Compound & Symmetry & Case & Functional & Remark & Result \\
\hline
bare WC(0001), ending in W & - & bis(ethylcyclopentadienyl)ruthenium adsorbed on a full inhibitor layer of aniline (bound by aniline → C6H6N* + ½ H2; 3.4 per nm²), 0.88 nm² cell & rev-vdW-DF2//r²SCAN+rVV10 & not checked against measurements; crowded by its periodic images & molecular adsorption energy (negative if bound) -0.94 eV \\
bare (110) face of tungsten & - & reaction WCl5 → WCl4* + Cl* at a full inhibitor layer of (dimethylamino)trimethylsilane (bound by SiMe3(NMe2) → SiC5H14N* + ½ H2; 2.0 per nm²), less one molecule per cell,, 1.48 nm² cell, gas at 10 Pa & transition-state theory on r²SCAN+rVV10 & not checked against measurements; from a constrained structure, not a true saddle; with estimated vibrations & Arrhenius activation energy of the reaction from the adsorbed state (400 °C) 0.19 eV; log10 of the prefactor of the reaction from the adsorbed state in s⁻¹ (400 °C) 13.2; log10 of the rate constant of the reaction from the adsorbed state in s⁻¹ (400 °C) 11.8; log10 of the forward rate per site in s⁻¹, ignoring the reverse reaction (400 °C) 4.0 \\
W atom inserted into amorphous NbN & - & relaxed from the largest voids, mean over sites & DFT-r2SCAN & not checked against measurements; a learned potential made the glass; the glass settled further at some sites & solution energy (against bulk W) 1.40 eV \\
gaseous Ta(NEt2)3 & - & name: tris(diethylamido)tantalum & ωB97M-V//ωB97X-D3(BJ) & - & electronic energy of the triplet relative to the singlet 0.31 eV \\
tetragonal (P42/nmc) ZrO2 with S on 3.12% of the anion sites & - & stress-free, Zr32O62S2 cell & DFT-HSE06 & the same calculation in r2SCAN+rVV10 missed its lab check; the tetragonal cell is distorted, and is tetragonal only on average; functionals disagree widely & mean static permittivity (at fixed strain) 32.7; lowest principal static permittivity (at fixed strain) 20.2; middle principal static permittivity (at fixed strain) 37.5; highest principal static permittivity (at fixed strain) 40.4 \\
fcc Li & - & - & DFT-HSE06 & not checked against measurements & Fermi surface area summed over both spins 31.8 Å⁻²; mean Fermi velocity 10.1 ×10⁵ m/s; density of states at the Fermi level 0.432 states/(eV atom) \\
a-HfO2 (F coverage: 6.7 nm⁻²) & - & RuO4 adsorbed, 1.19 nm² cell & HSE06-D3(BJ)//r²SCAN+rVV10 & not checked against measurements; one patch of a glass that a learned potential made; the slab has a lower form & molecular adsorption energy (negative if bound) -0.90 eV \\
two-atom system of uncharged H and Y in free space & - & lowest electronic state found, relative to the separate atoms & scalar-relativistic r²SCAN & not checked against measurements & interaction energy (0.05 Å apart) 7492.3 eV; interaction energy (0.07 Å apart) 4694.8 eV; interaction energy (0.1 Å apart) 2756.3 eV; interaction energy (0.125 Å apart) 1919.6 eV; interaction energy (0.15 Å apart) 1395.7 eV; interaction energy (0.2 Å apart) 807.9 eV \\
substitutional vanadium at the Zr site in free-standing monolayer 1T-ZrS2 & - & - & r²SCAN+rVV10 & such values missed their lab check & transition level above valence band (0/-1) 0.75 eV; transition level below conduction band (0/-1) 0.78 eV; transition level relative to the vacuum level (0/-1) -6.05 eV; transition level above valence band (-1/-2) 1.75 eV; transition level below conduction band (-1/-2) -0.21 eV; transition level relative to the vacuum level (-1/-2) -5.05 eV \\
SiH2(NEt2)2 adsorbed on amorphous InGaZnO4 with 6.9 OH per nm² & - & coverage 0.43 per nm², reacted: SiC8H23N2 (with H from the surface, on Ga and O) & ωB97M-V//r²SCAN+rVV10 & not checked against measurements; one small patch, and a learned potential made the glass; the surface is metastable, as it has a lower form; other products may be lower & reactive adsorption energy from the gas (negative if exothermic) -2.23 eV \\
Co(0001) (clean surface) & - & ordered monolayer of the alcohol C4H10O (R-OH → RO* + ½ H2, R = butyl), 4.76 molecules per nm², 1 per cell & BEEF-vdW on rev-vdW-DF2 geometries & not checked against measurements & reaction energy per molecule (from the uncoated surface and the gas, negative if favourable) -0.57 eV; work function of the uncoated surface 5.14 eV \\
one Al atom on a free-standing pristine MoTe2 monolayer with the trigonal prismatic 1H structure & - & - & rev-vdW-DF2 on r²SCAN+rVV10 geometries & the same calculation in r2SCAN+rVV10 missed its lab check & binding energy (at its deepest site, against the free atom, positive if bound) 1.57 eV; energy relative to the free atom (at the transition state for passing through) 0.27 eV \\
gaseous CoCl2(OH2) & - & - & ωB97M-V//PBE0-D3(BJ) & - & ground-state spin multiplicity 4 \\
gas-phase reaction TaCl4(NHiPr) → TaHCl4 + HN=CMe2 & - & - & transition-state theory on PBE0-D3(BJ) & not checked against measurements; the saddle lies below the separated products & log10 of the high-pressure rate constant in s⁻¹ (200 °C) -4.5; log10 of the high-pressure rate constant in s⁻¹ (300 °C) -1.4; log10 of the high-pressure rate constant in s⁻¹ (400 °C) 0.8 \\
amorphous In-Zn oxide (In:Zn = 1:2) & - & Zn atom (bonded to 4 O; 3.44 Å from the defect) at an O vacancy holding two H (charge +2; as one H on metal and a hydroxyl; the missing O was bonded to 2 In and 2 Zn; nearest metals Zn at 1.9 Å, In at 2.0 Å, In at 2.3 Å, Zn at 3.0 Å and Zn at 3.5 Å) & DFT-r2SCAN & not checked against measurements; a learned potential made the glass; without the cell's charged background, about 0.2 eV higher per unit of positive charge; with the core hole its sign may differ & initial-state Zn 1s binding-energy shift (relative to its element's mean in the defect-free film) -0.07 eV; initial-state Zn 1s binding-energy shift (relative to the same atom without the defect) -0.03 eV \\
bare (0001) face of ruthenium & - & reaction [C5H6O2]H* + Hf(OtBu)4 → [C5H6O2]Hf(OtBu)3* + tBuOH (Hf(OtBu)4 = tetrakis(tert-butoxo)hafnium) at a full inhibitor layer of acetylacetone (enol) (bound by Hacac → C5H7O2* + ½ H2; 2.5 per nm²), 1.57 nm² cell, gas at 10 Pa & transition-state theory on r²SCAN+rVV10 & not checked against measurements; with estimated vibrations & Arrhenius activation energy of the reaction from the adsorbed state (250 °C) 0.88 eV; log10 of the prefactor of the reaction from the adsorbed state in s⁻¹ (250 °C) 11.8; log10 of the rate constant of the reaction from the adsorbed state in s⁻¹ (250 °C) 3.3; log10 of the reverse rate constant in s⁻¹ (250 °C) 7.8; Arrhenius activation energy of desorption of the gaseous product (250 °C) 1.08 eV; log10 of the prefactor of desorption of the gaseous product in s⁻¹ (250 °C) 14.4 \\
gas-phase dissociative electron attachment e⁻ + InMe(vinyl) → In(vinyl) + CH3⁻ & - & - & B2GP-PLYP-D3(BJ)//ωB97X-D3(BJ) & not checked against measurements & thermochemical threshold energy at 0 K 1.01 eV \\
Al(Me-amd)Cl* → AlCl* + Me-amd* on the Al/Ni-terminated NiAl(110) surface & - & Me-amd: N,N'-dimethylacetamidinate & optB88-vdW//rev-vdW-DF2 & the same calculation in rev-vdW-DF2 missed its lab check; no saddle was found on the path & energy of the proposed path's top above the adsorbed reactant 0.56 eV \\
zincblende BP & No. 216 & Co substituting for B, charge +1, 1 unpaired electron, no free-carrier scattering, 1e20 defects/cm³ & PBEsol (partly with r²SCAN force constants) + T-matrix and Boltzmann transport & the same calculation in r2SCAN missed its lab check on dopants that give free carriers; leaves out scattering by the defect's spin or reorientation; rough, as its spin state depends on the k-points & lattice thermal conductivity at 300 K (with only the defect's mass change) 199 W/(m K); lattice thermal conductivity at 300 K (with only the defect's force-constant change) 112 W/(m K) \\
diffusion of the Co vacancy in bulk B20 CoSi & - & - & RPBE+D4 & the same calculation in r2SCAN missed its lab check; the saddle's electronic state is unsure & migration barrier 3.46 eV \\
(benzene)(1,3-cyclohexadiene)ruthenium adsorbed on hydroxylated monoclinic ZrO2(-111), with 4.5 bridging OH per nm² & - & coverage 0.75 per nm², intact & r²SCAN+rVV10 & - & deformation energy of the surface 0.12 eV; deformation energy of the adsorbate 0.04 eV; interaction energy of the deformed adsorbate and surface -1.11 eV; nonlocal dispersion term of the adsorption energy -0.59 eV \\
alpha-quartz SiO2 & P3221 & As on Si's site next to N on O's site, charge -1, spin 1/2, about C1 symmetry, nucleus: O with 1 Si at 1.60 Å and 1 As at 1.86 Å, 1.86 Å from the atom with the most spin & DFT-HSE06 & this charge is never the stable one & principal ¹⁷O hyperfine value (smallest in size) -76.1 MHz; principal ¹⁷O hyperfine value (middle in size) -76.6 MHz; principal ¹⁷O hyperfine value (largest in size) -178 MHz; core-polarization part of the isotropic ¹⁷O hyperfine coupling 27.1 MHz \\
HF2⁻ attack on a Hf(OH)3-OHf(OH)3 cluster representing HfO2 with Hf–O bond rupture in aqueous medium & - & 1 further explicit water, etchant at 1 mol/L, a path on which the metal first binds the new group & PBE0-D3(BJ)/SMD//B3LYP-D4 & this method missed its lab check; includes the metal's uptake of water; the metal may hold too few waters; with so few waters the separated reactants lie too high, so the etchant seems too reactive; forms with a further bridge, which can be much lower, were left out & Gibbs energy of the reactant complex relative to the separated reactants (25 °C) -4.3 kJ/mol; Gibbs energy of the first intermediate relative to the separated reactants (with the bond whole and a new group other than water on the metal, 25 °C) -59.7 kJ/mol; Gibbs energy of the second transition state relative to the separated reactants (Hf-F forms, 25 °C) -36.6 kJ/mol; Gibbs energy of the second intermediate relative to the separated reactants (with the bond whole and a new group other than water on the metal, 25 °C) -109.9 kJ/mol; Gibbs energy of the third transition state relative to the separated reactants (H transfer, 25 °C) -62.4 kJ/mol; Gibbs energy of the third intermediate relative to the separated reactants (with the bond whole and a new group other than water on the metal, 25 °C) -116.2 kJ/mol \\
an O vacancy holding one H in amorphous In-Ga-Zn oxide (In:Ga:Zn = 2:3:1) & - & mean over sites & HSE06 + transition-state theory with r²SCAN prefactors & a learned potential made the glass; not checked against measurements; in r2SCAN it would probably ionise first at some sites & log10 of the lowest-barrier hop's rate per second (charge +1, H moves among the metals, at 100 °C) -4.2; log10 of the lowest-barrier hop's rate per second (charge +1, H moves among the metals, at 250 °C) 0.7; log10 of the lowest-barrier hop's rate per second (charge +1, H moves among the metals, at 400 °C) 3.4 \\
the gas-phase dissociation GeHMe → GeH + CH3 & - & - & B2GP-PLYP-D3(BJ)//ωB97X-D3(BJ) & not checked against measurements & bond dissociation energy at 0 K 2.65 eV \\
hcp Ru(0001) / 14.3 O atoms per nm² / CsCl-type RuAl(110) junction & - & listed from the bottom up, matched at 15:8 surface cells, strained by up to 2%, close-packed rows parallel & r²SCAN + Landauer transport & this method missed its lab check on sharp joins of pure metals; an idealized interface; may not be converged; it has moments that may be an artifact; a lower structure may exist & specific resistance of one spin channel alone (spin up) 4.82 fΩ m²; specific resistance of one spin channel alone (spin down) 4.77 fΩ m² \\
reaction of HF2⁻ with the SiGe oxide model cluster Ge(OH)2F-OSiH3 in water that breaks the Ge–O bond & - & 3 further explicit waters, etchant at 1 mol/L, associative path & ωB97M-V/C-PCM//B3LYP-D4 & this method missed its lab check; the change with temperature is unreliable & log10 of the Eyring rate per bond in s⁻¹ (80 °C, 1 mol/L of etchant) 7.5 \\
Si(100)-(2×1), with one H on each dimer atom & - & band of the Mo-Cl stretch of Cl bonded to Mo (mixed with the skeletal bend at Mo bonded to Cl, two O and Si; one mode per cell) at the reacting site after the step Si-H* + MoO2Cl2 → Si-MoO2Cl* + HCl, 1.2 nm² cell & rev-vdW-DF2 & not checked against measurements; the product may have lower forms & infrared intensity (per cell, field normal to the surface) 11 km/mol \\
clean h-La2O3(0001) & - & top La atom (originally bonded to 6 O) carrying 2 acac (the surface has 2 H on its O atoms), 1.20 nm² cell & r²SCAN+rVV10 & crowded by its periodic images & Bader charge of the La atom 2.17 e; total Bader charge of the ligands -1.70 e; outward displacement of the La atom 0.16 Å; length of the La atom's shortest bond to the surface 2.37 Å; number of the La atom's remaining bonds to the surface 5 \\
wurtzite CoO(0001) with 5.7 bridging OH per nm² (a model of cobalt's native oxide) & - & HfCl4 adsorbed on a full inhibitor layer of acetylacetone (enol) (bound by Hacac + OH* → C5H7O2* + H2O; 2.8 per nm²), less one molecule per cell,, 1.40 nm² cell, gas at 10 Pa & transition-state theory on optB88-vdW//r²SCAN+rVV10 & not checked against measurements; this method nearly closes the oxide's gap; with estimated vibrations & log10 of the equilibrium fractional coverage by the intact molecule, ignoring reactions (250 °C) 0.0 \\
bare (110) face of molybdenum & - & reaction [C2H3O]* + Ru(EtCp)2 → EtCp* + [C2H3O]Ru(EtCp)* (Ru(EtCp)2 = bis(ethylcyclopentadienyl)ruthenium) at a full inhibitor layer of acetic acid (bound by AcOH → C2H3O* + O* + ½ H2; 3.9 per nm²), 1.54 nm² cell & rev-vdW-DF2//r²SCAN+rVV10 & not checked against measurements; an unconfirmed saddle; its electronic state is in doubt & transition-state energy (relative to the separated reactants) 2.38 eV; activation barrier (from the adsorbed state) 3.26 eV \\
Pt & No. 225 & C at a vacancy trap site, C next to 5 Pt & DFT-r2SCAN & run without spin, though r2SCAN would give the crystal moments & vibrational energy ħω of C in the fixed host (lowest of three modes) 61 meV; vibrational energy ħω of C in the fixed host (middle of three modes) 73 meV; vibrational energy ħω of C in the fixed host (highest of three modes) 73 meV \\